Calculated properties

According to HSE06, an oxygen dopant on a carbon site complexed with a gallium dopant on a silicon site in 4H-silicon carbide (space group P63mc, hexagonal) (4H polytype, charge 0, spin 1/2, on the hexagonal site of Si and the quasi-cubic site of C, about C1 symmetry, nucleus: C with 4 Si at 1.88 to 1.89 Å, 4.6 Å from the atom with the most spin) has an isotropic ¹³C hyperfine coupling a of 28.6 MHz, an axial ¹³C hyperfine coupling b (A∥ = a + 2b) of 1.10 MHz, a net spin on the atom (in its Voronoi cell) of 0.014 electrons, a net s spin on the atom (in its PAW sphere) of 0.004 electrons and a net p spin on the atom (in its PAW sphere) of 0.006 electrons.
According to PBEsol on HSE06 geometries, a monovacancy complexed with substitutional magnesium in diamond (carbon) (charge -3, spin 1/2, about Ci symmetry, nucleus: C with 3 C at 1.49 to 1.51 Å and 1 Mg at 2.06 Å, 2.75 Å from the atom with the most spin, mean of 2 alike) (remark: not a gapped ground state in this method) has an isotropic ¹³C hyperfine coupling a of 47.7 MHz, an axial ¹³C hyperfine coupling b (A∥ = a + 2b) of 15.4 MHz and a net spin on the atom (in its Voronoi cell) of 0.137 electrons.